Computed values

ordered Sn0.5Si0.5O2 (P-421m, No. 113) by PBE0@PBE → calculated band gap 4.75 eV
ordered Sn0.25Ge0.25Si0.5O2 (P2/m, No. 10), ε = +3% along [010], all other strain components zero by HSE06@PBE → calculated band gap 3.55 eV
sodium niobium oxide (NaNbO3) (R3m, No. 160), biaxially strained by +0.8% in the (0001) plane by PBE0 → calculated band gap 4.54 eV [expt.: unstrained NaNbO3 (Pbcm): band gap = 3.4 eV (approximate typical value)]
NbK3O8 (I-42m, No. 121) by r2SCAN meta-GGA → calculated band gap 3.23 eV
ordered Sn0.2Si0.8C (R3m, No. 160), biaxially strained by +3% in the (0001) plane by LAK → calculated band gap 1.81 eV
AlCdNi6C2 (P4/mmm, No. 123) by revTPSS → calculated band gap 0.00 eV
Ni9PtCo2 (P4/mmm, No. 123) by DFT (PBE) → calculated band gap 0.00 eV
Pd2Ge (P63/mmc, No. 194), under 7.5 GPa pressure by DFT (PBEsol) → calculated band gap 0.00 eV
TiIn2ZnN4 (P-6m2, No. 187) by r2SCAN meta-GGA → calculated band gap 0.62 eV
half-Heusler CoTiAs (F-43m, No. 216) by GW (G0W0 from PBE) → calculated band gap 1.67 eV
ordered NbW0.5Mo0.5S4 (P3m1, No. 156), biaxially strained by +3% in the (0001) plane by r2SCAN meta-GGA → calculated band gap 0.00 eV
ScBr2 (Fm-3m, No. 225) by rev-vdW-DF2 → calculated band gap 0.00 eV